Computed values

gas-phase reaction In(OMe) → In + OMe
functional: PBE0-D3(BJ)
In-O distance to the leaving ligand in the reactant: 2.004 Å
total Wiberg-Mayer bond order to the leaving ligand: 0.88
relaxed force constant of the bond that breaks: 215 N/m
Bader charge on the leaving ligand in the reactant: -0.71 e
electronic dissociation energy to unrelaxed fragments: 344 kJ/mol

gas-phase reaction InCl2(O2CH) → InCl2 + O2CH
functional: PBE0-D3(BJ)
In-O distance to the leaving ligand in the reactant: 2.190 Å
total Wiberg-Mayer bond order to the leaving ligand: 0.74
Bader charge on the leaving ligand in the reactant: -0.64 e
electronic dissociation energy to unrelaxed fragments: 406 kJ/mol

gas-phase reaction InMe2(OiPr) → InMe2 + OiPr
functional: PBE0-D3(BJ)
In-O distance to the leaving ligand in the reactant: 2.009 Å
total Wiberg-Mayer bond order to the leaving ligand: 0.75
relaxed force constant of the bond that breaks: 260 N/m
Bader charge on the leaving ligand in the reactant: -0.68 e
electronic dissociation energy to unrelaxed fragments: 349 kJ/mol

gas-phase reaction InCl2(OtBu) → InCl2 + OtBu
functional: PBE0-D3(BJ)
In-O distance to the leaving ligand in the reactant: 1.958 Å
total Wiberg-Mayer bond order to the leaving ligand: 0.82
relaxed force constant of the bond that breaks: 313 N/m
Bader charge on the leaving ligand in the reactant: -0.56 e
electronic dissociation energy to unrelaxed fragments: 291 kJ/mol

gas-phase reaction InMe2(hfac) → InMe2 + hfac, hfac: hexafluoroacetylacetonato
functional: PBE0-D3(BJ)
In-O distance to the leaving ligand in the reactant: 2.216 Å
total Wiberg-Mayer bond order to the leaving ligand: 0.73
Bader charge on the leaving ligand in the reactant: -0.78 e
electronic dissociation energy to unrelaxed fragments: 488 kJ/mol

gas-phase reaction InF2(OH) → InF2 + OH
functional: PBE0-D3(BJ)
In-O distance to the leaving ligand in the reactant: 1.956 Å
total Wiberg-Mayer bond order to the leaving ligand: 0.86
relaxed force constant of the bond that breaks: 333 N/m
Bader charge on the leaving ligand in the reactant: -0.57 e
electronic dissociation energy to unrelaxed fragments: 330 kJ/mol

the gas-phase reaction In(thd) → In + thd, thd: 2,2,6,6-tetramethyl-3,5-heptanedionato
functional: PBE0-D3(BJ)
In-O distance to the leaving ligand in the reactant: 2.225 Å
total Wiberg-Mayer bond order to the leaving ligand: 0.86
Bader charge on the leaving ligand in the reactant: -0.75 e
electronic dissociation energy to unrelaxed fragments: 443 kJ/mol

gas-phase reaction InMe2(OAc) → InMe2 + OAc
functional: PBE0-D3(BJ)
In-O distance to the leaving ligand in the reactant: 2.242 Å
total Wiberg-Mayer bond order to the leaving ligand: 0.69
Bader charge on the leaving ligand in the reactant: -0.73 e
electronic dissociation energy to unrelaxed fragments: 467 kJ/mol

gas-phase reaction In(OSiMe3)3 → In(OSiMe3)2 + OSiMe3
functional: PBE0-D3(BJ)
In-O distance to the leaving ligand in the reactant: 1.961 Å
total Wiberg-Mayer bond order to the leaving ligand: 0.78
relaxed force constant of the bond that breaks: 312 N/m
Bader charge on the leaving ligand in the reactant: -0.63 e
electronic dissociation energy to unrelaxed fragments: 369 kJ/mol